crystal & symmetry & functional & remark & energy of formation [eV per atom] \\
\hline
B3Al5As3Sb5 & R3m & DFT-LDA & doubtful: it includes the strain energy of another functional's geometry & 0.10 \\
RuAsS & P21 & PET-OMat-S (machine-learned potential) & - & -0.49 \\
KAlSeTe & P21 & HSE & - & -1.08 \\
Y2Au3Si & Pmm2 & r²SCAN & - & -0.89 \\
MgHg3Se4 & R3m & r²SCAN+rVV10 & doubtful: it includes the strain energy of another functional's geometry & -0.52 \\
SnRe2S5Te & P3m1 & SevenNet-0 (machine-learned potential) & doubtful: it includes the strain energy of another functional's geometry & -0.13 \\
Fe5Co2Pt & R3m & HSE & - & -0.28 \\
TaWV2S8 & P3m1 & rVV10 & - & -1.00 \\
V2RhAuNi8 & P-4m2 & MACE-MPA-0 (machine-learned potential) & - & -0.07 \\
Sc4Co2Cu & R-3m & MACE-MPA-0 (machine-learned potential) & - & -0.24 \\
PdAuSn4 & P4/mmm & HSE & doubtful: it includes the strain energy of another functional's geometry & -0.25 \\
MgMo5S8 & F-43m & HSE & - & -0.66 \\
Na2MgSnCl6 & R3 & GGA-PBEsol & - & -1.62 \\
CaTi2In4 & I4/mmm & r²SCAN+rVV10 & - & -0.35 \\
ScAuGa & P-6m2 & r²SCAN & - & -0.80 \\
Ti4C2PSe & P-6m2 & DFT-LDA & doubtful: it includes the strain energy of another functional's geometry & -1.15 \\